Computed values

HfS2, sheet / LDA / conduction-band effective mass 0.39 m₀
2H-carborundum, -1% uniaxial strain along [0001] / PBEsol / conduction-band effective mass 0.35 m₀; vs measured: unstrained SiC (α, wurtzite, P63mc): electron mass 0.6 m_e